amorphous In-Ga-Zn-O (In:Ga:Zn = 5:1:3), metal atom (of those within 4 Å) whose 1s level changes most at an O vacancy (charge +2) by LAK on r2SCAN geometries (remark: such values missed their lab check; a learned potential made the glass; most sites include a lasting rearrangement of the glass) -> absolute ⁶⁷Zn C_Q (mean of 6 sites where that metal is Zn) 46.2 MHz, min abs(C_Q) of ⁶⁷Zn over 6 sites where the atom is Zn 18.7 MHz, largest absolute ⁶⁷Zn quadrupole coupling constant C_Q among 6 sites occupied by Zn 57.2 MHz, SD (1σ) of abs(C_Q) for ⁶⁷Zn over 6 Zn sites 14.1 MHz
amorphous In-Ga-Zn-O (In:Ga:Zn = 2:1:1), metal atom (of those within 4 Å) whose 1s level changes most at an O vacancy (charge +2) by HSE06 on r2SCAN geometries (remark: such values missed their lab check; a learned potential made the glass; some sites aren't minima in HSE06; most sites include a lasting rearrangement of the glass) -> absolute ⁶⁷Zn C_Q (mean of 9 sites where that metal is Zn) 32.2 MHz, min abs(C_Q) of ⁶⁷Zn over 9 sites where the atom is Zn 17.8 MHz, largest absolute ⁶⁷Zn quadrupole coupling constant C_Q among 9 sites occupied by Zn 60.6 MHz, SD (1σ) of abs(C_Q) for ⁶⁷Zn over 9 Zn sites 15.2 MHz
low-density amorphous structure of InGaZnO4 at 5.24 grams per cubic centimetre, nearest metal to an H on metal at an O vacancy holding one H (charge +1) by HSE06 on r2SCAN geometries (remark: such values missed their lab check; a learned potential made the glass; some sites aren't minima in HSE06; some sites include a lasting rearrangement of the glass) -> absolute ⁶⁷Zn C_Q (mean of 7 sites where that metal is Zn) 19.9 MHz, min abs(C_Q) of ⁶⁷Zn over 7 sites where the atom is Zn 13.2 MHz, largest absolute ⁶⁷Zn quadrupole coupling constant C_Q among 7 sites occupied by Zn 31.4 MHz, SD (1σ) of abs(C_Q) for ⁶⁷Zn over 7 Zn sites 6.1 MHz, magnitude of the ⁷¹Ga quadrupole coupling constant C_Q, averaged over 13 sites where the metal is Ga 16.1 MHz, ⁷¹Ga nuclear quadrupole coupling constant C_Q (smallest absolute value, 13 sites with Ga in that position) 5.2 MHz
amorphous In-Zn-O with In:Zn = 1:3, metal with a share of the trapped electrons at interstitial H (charge -1; with two electrons trapped on metals) by HSE06 on r2SCAN geometries (remark: such values missed their lab check; a learned potential made the glass; most sites may ionize in a larger cell; some sites include a lasting rearrangement of the glass; most sites are probably less stable than at charge +1) -> absolute ⁶⁷Zn C_Q (mean of 9 sites where that metal is Zn) 20.4 MHz, min abs(C_Q) of ⁶⁷Zn over 9 sites where the atom is Zn 11.7 MHz, largest absolute ⁶⁷Zn quadrupole coupling constant C_Q among 9 sites occupied by Zn 35.3 MHz, SD (1σ) of abs(C_Q) for ⁶⁷Zn over 9 Zn sites 7.9 MHz
amorphous In-Zn-O with In:Zn = 1:5, metal with a share of the trapped electrons at an O vacancy holding one H (charge -1; with two electrons trapped on metals) by HSE06 on r2SCAN geometries (remark: such values missed their lab check; a learned potential made the glass; most sites may ionize in a larger cell; most sites are probably less stable than at charge +1) -> absolute ⁶⁷Zn C_Q (mean of 6 sites where that metal is Zn) 29.6 MHz, min abs(C_Q) of ⁶⁷Zn over 6 sites where the atom is Zn 15.3 MHz, largest absolute ⁶⁷Zn quadrupole coupling constant C_Q among 6 sites occupied by Zn 40.4 MHz, SD (1σ) of abs(C_Q) for ⁶⁷Zn over 6 Zn sites 9.1 MHz
amorphous Ga-Zn-O with Ga:Zn = 1:2, metal with a share of the trapped electrons at interstitial H (charge -1; with two electrons trapped on metals) by r2SCAN (remark: such values missed their lab check; a learned potential made the glass; some sites may ionize in a larger cell; some sites include a lasting rearrangement of the glass; most sites are probably less stable than at charge +1) -> absolute ⁶⁷Zn C_Q (mean of 9 sites where that metal is Zn) 24.4 MHz, min abs(C_Q) of ⁶⁷Zn over 9 sites where the atom is Zn 16.9 MHz, largest absolute ⁶⁷Zn quadrupole coupling constant C_Q among 9 sites occupied by Zn 40.8 MHz, SD (1σ) of abs(C_Q) for ⁶⁷Zn over 9 Zn sites 6.9 MHz, magnitude of the ⁷¹Ga quadrupole coupling constant C_Q, averaged over 5 sites where the metal is Ga 20.1 MHz, ⁷¹Ga nuclear quadrupole coupling constant C_Q (smallest absolute value, 5 sites with Ga in that position) 15.7 MHz
amorphous In-Ga-Zn-O (In:Ga:Zn = 3:1:2), nearest metal to an H on metal at an O vacancy holding one H (charge +1) by LAK on r2SCAN geometries (remark: such values missed their lab check; a learned potential made the glass; some sites include a lasting rearrangement of the glass) -> absolute ⁶⁷Zn C_Q (mean of 8 sites where that metal is Zn) 18.1 MHz, min abs(C_Q) of ⁶⁷Zn over 8 sites where the atom is Zn 7.5 MHz, largest absolute ⁶⁷Zn quadrupole coupling constant C_Q among 8 sites occupied by Zn 34.9 MHz, SD (1σ) of abs(C_Q) for ⁶⁷Zn over 8 Zn sites 8.2 MHz
amorphous In-Ga-Zn-O (In:Ga:Zn = 5:1:6), metal with a share of the trapped electrons at an O vacancy holding one H (charge -1; with two electrons trapped on metals) by HSE06 on r2SCAN geometries (remark: such values missed their lab check; a learned potential made the glass; most sites may ionize in a larger cell; most sites are probably less stable than at charge +1) -> absolute ⁶⁷Zn C_Q (mean of 5 sites where that metal is Zn) 13.7 MHz, min abs(C_Q) of ⁶⁷Zn over 5 sites where the atom is Zn 7.8 MHz, largest absolute ⁶⁷Zn quadrupole coupling constant C_Q among 5 sites occupied by Zn 19.7 MHz, SD (1σ) of abs(C_Q) for ⁶⁷Zn over 5 Zn sites 5.0 MHz